At the PBEsol ΔSCF on r2SCAN geometries level, the fluorine-sodium pair (F_O–Na_Mg) in B1 magnesia (charge 0, atom: Na with 5 O at 2.19 to 2.21 Å and 1 F at 2.22 Å, part of the defect) (remark: such values missed their lab check, which had only other elements) shows a Na 1s BE shift referenced to the sodium-on-magnesium defect with charge -1 of 0.83 eV.